| Crystal | Symmetry | System | Functional | Remark | Result |
|---|---|---|---|---|---|
| orthorhombic Cd7ZnS8 | #38 | Ga replacing Cd (site 2 of 5), 1 out of 14 | GGA-PBEsol | - | substitution energy 0.66 eV |
| monoclinic Ag2ZnSiO4 | #7 | Cd replacing Zn, 1 out of 4 | r2SCAN+rVV10 | - | substitution energy 1.04 eV |
| rhombohedral ZrPd4Al3 | #166 | Hf replacing Zr, 1 out of 4 | HSE | - | density of states within about 0.4 eV of the Fermi level 0.376 states/eV per atom |
| In4Al2P5As | Pmm2 | Ti substituting for Al (site 1 of 2), 1 in 4 | r²SCAN | doubtful | net spin moment of the cell 1.001 μB |
| rhombohedral PdPbF6 | #166 | (11-20) face, slab thickness = 11.0 Å | GGA-PBEsol | - | electron affinity 7.18 eV |
| Hf2AlN MAX phase | P63/mmc | - | optB86b-vdW | - | density of states within about 0.2 eV of the Fermi level 0.349 states/eV per atom |
| Au3In2Sn | - | (010)-oriented slab, thickness t ≈ 8 Å (ordered-cell indices), Ag substitution at the outermost In sites | r²SCAN | doubtful | density of states within about 0.2 eV of the Fermi level 0.322 states/eV per atom |
| monoclinic ScRh6Ga5 | #12 | Ge replacing Ga (site 3 of 3), 1 out of 15 | PET-OMat-S (machine-learned potential) | - | substitution energy 0.77 eV |
| stannite-type copper cadmium tin selenide | - | Ir replacing Cu, 1 out of 8 | WC | doubtful: the moment doesn't fit the electron count, so bands are partly filled on this k-mesh | net spin moment of the cell 0.623 μB; largest spin moment on one atom 0.265 μB |
| stannite Cu2HgSnS4 | - | Ni replacing Cu, 1 out of 8 | r²SCAN | - | lattice constant a 5.580 Å; lattice constant c 10.93 Å; mean distance from the doped site to its 4 nearest neighbours 2.247 Å; change in volume per atom -0.256 % |
| orthorhombic ZnGeN2 | Pna21 | Sn substituting for Ge, 1 in 8 | r²SCAN | - | lattice constant a 5.498 Å; lattice constant b 6.461 Å; lattice constant c 5.225 Å; mean distance from the doped site to its 4 nearest neighbours 2.036 Å; change in volume per atom 2.244 % |
| orthorhombic Pt4Pd5Zn | #47 | (110) face, slab thickness = 6.7 Å | GGA-PBEsol | - | surface energy 1.75 J/m² |
| trigonal CoAu2Cu3Sn6 | #156 | Zn replacing Cu (next to 1 Co, 1 Cu and 6 Sn), 1 out of 9 | r²SCAN | - | density of states within about 0.4 eV of the Fermi level 0.415 states/eV per atom |
| CoSeBr | C2/m | sheet, 4 layers | rVV10 | doubtful | mean electron effective mass 0.40 electron masses |
| monoclinic Sc3Zn9Al2 | #12 | Nb replacing Sc (12-fold site), 1 out of 6 | r²SCAN | - | lattice constant a 12.64 Å; lattice constant b 9.217 Å; lattice constant c 4.062 Å; mean distance from the doped site to its 12 nearest neighbours 3.014 Å; change in volume per atom -1.462 % |
| tetragonal K2RuCl4Br2 | #139 | (101) face, slab thickness = 11.4 Å | GGA-PBEsol | - | density of states within about 0.2 eV of the Fermi level 0.641 states/eV per atom; spin polarisation near the Fermi level -99.91 %; largest spin moment on one atom 1.304 μB |
| monoclinic HfTeSe4 | #12 | 2D slab, 2L | r2SCAN+D3(BJ) | - | ionization potential 5.66 eV |
| monoclinic Y2Ag2SeSTe2 | #8 | - | GGA-PBEsol | - | energy of mixing from YAgSeTe and YAgSTe in the R-3m structure 9.404 meV/atom |
| rhombohedral Pt2NiSi4 | #166 | (11-20) face, slab thickness = 5.7 Å | HSE | doubtful: it includes the strain energy of another functional's geometry | surface energy 1.41 J/m² |
| orthorhombic distrontium copper trioxide | #71 | - | r2SCAN+rVV10 | - | density of states within about 0.4 eV of the Fermi level 0.126 states/eV per atom |
| tetragonal Fe5WSi4 | #123 | (110) face, slab thickness = 3.8 Å | HSE | - | density of states within about 0.2 eV of the Fermi level 0.322 states/eV per atom; spin polarisation near the Fermi level 47.26 %; largest spin moment on one atom 2.897 μB |
| tetragonal Fe4Co3 | #139 | - | GGA-PBEsol | without LO-TO splitting | highest zone-center phonon frequency 304 cm⁻¹ |
| tetragonal ScMnRuSi2 | #119 | (100) face, slab thickness = 5.8 Å | HSEsol | - | density of states within about 0.2 eV of the Fermi level 0.277 states/eV per atom; spin polarisation near the Fermi level 3.45 %; largest spin moment on one atom 3.971 μB |
| monoclinic calcium pyrotantalate | #12 | Mo replacing Ta, 1 out of 6 | GGA-PBEsol | - | substitution energy 3.50 eV |